Computed values

At the DFT (PBE) level, a (110) slab of orthorhombic Fe₂CoNiB₂ (Fmm2) (film 3.6 angstroms in thickness) shows a work function Φ of 4.41 eV. At the r2SCAN meta-GGA level, the (101) surface of Nb4CoSi (P4/mcc) (7.7 Å film) shows a work function Φ of 4.11 eV. According to DFT (PBE), the (001) surface of W2MoSi6 (C222) (6.6 Å film) has a work function Φ of 4.35 eV. According to DFT (PBEsol), a (110) slab of MnP-type nickel monosilicide (Pnma) (film 4.2 angstroms in thickness) has a work function Φ of 4.92 eV. When NiSi (Pnma) is measured, the work function is 4.82 eV. At the DFT (PBEsol) level, a (010) film of MgIn2 (about 9 Å thick ({001} on the underlying tetragonal axes), with Cd for the outermost In) shows a work function Φ of 3.79 eV. According to DFT-LDA, the (100) surface of CoNiGeSi (P21) (9.2 Å film) has a work function Φ of 4.70 eV. According to DFT (PBEsol), a (110) slab of tetragonal Cs₂NiO₂ (I4/mmm) (film 9.2 angstroms in thickness) (remark: doubtful) has a work function Φ of 3.35 eV. At the DFT (PBEsol) level, the (110) surface of LiTiO2 (P4/mmm) (4.2 Å film) shows a work function Φ of 2.16 eV. At the DFT (PBE) level, a (010) slab of monoclinic Ni₂GeSi (P2₁/m) (film 3.4 angstroms in thickness) shows a work function Φ of 4.54 eV. At the DFT (PBEsol) level, a (010) slab of orthorhombic TiTaO₄ (Cmmm) (film 6.7 angstroms in thickness) shows a work function Φ of 4.02 eV. According to PBE+D3(BJ), an atomically thin sheet of monoclinic W₂Mo₂STe₇ (Pm) (1-layer) (remark: doubtful) has a work function Φ of 4.39 eV. At the r2SCAN+rVV10 level, a (001) slab of orthorhombic Ti₃Sn (film 9.4 angstroms in thickness) shows a work function Φ of 4.39 eV. At the revPBE level, a (101̄0) slab of rhombohedral AlCu (R3̄m) (film 4.0 angstroms in thickness) shows a work function Φ of 4.16 eV. According to DFT (PBEsol), a (0001) slab of hexagonal TaGe₂ (tantalum digermanide) (P6₂22) (film 6.7 angstroms in thickness) has a work function Φ of 4.39 eV. According to r2SCAN meta-GGA, a (010) slab of monoclinic HfTiSi₂ (P2₁/m) (film 5.6 angstroms in thickness) has a work function Φ of 3.98 eV. According to DFT (PBEsol), a (112̄0) slab of AlB2-type zirconium diboride (film 6.3 angstroms in thickness) has a work function Φ of 4.01 eV. In the lab, ZrB2 (P6/mmm) shows a work function of 3.7 eV (probably effective work function, thermionic emission).